Computed values

compound; space group; system; method; remark; ΔHf [eV/atom]
orthorhombic TiWO5; Pmn21; -; LDA; -; -2.80
Co3Al4; C2/m; -; PBE+rVV10L; doubtful: it includes the strain energy of another functional's geometry; -0.21
monoclinic Zn2Sn3O8; C2/m; -; LDA; -; -1.70
trigonal GaBAsSb; P3m1; -; SevenNet-l3i5 (machine-learned potential); -; 0.14
rhombohedral VSi4C5; R3m; -; GGA-PBE; -; -0.13
orthorhombic RuPdNiSi6; Imm2; -; optB88-vdW; -; -0.20
cubic Ru2CoSn; Fm-3m; -; GGA-PBEsol; -; 0.16
trigonal Ge2Sn5C5; P3m1; -; rev-vdW-DF2; -; 1.18
monoclinic YLuF6; P2/m; -; SevenNet-l3i5 (machine-learned potential); -; -4.14
tetragonal ZrTaPtZn; P4mm; -; PET-MAD-S 1.6 (machine-learned potential); -; -0.37
orthorhombic W4Ag3; Fmm2; -; SevenNet-l3i5 (machine-learned potential); -; 0.41
monoclinic SnSi5Ge5C; Cm; -; GGA-PBEsol; -; 0.12
trigonal MoReS4; P-3m1; -; SCAN; doubtful: it includes the strain energy of another functional's geometry; -0.59
Na2ZnSnO4; C2221; -; GGA-PBE; doubtful: it includes the strain energy of another functional's geometry; -1.55
GeSb2S4; -; 2D sheet; LDA; -; -0.26
tetragonal ordered BaZr0.5Hf0.5O3; P4/mmm; -; GGA-PBE; doubtful: it includes the strain energy of another functional's geometry; -3.36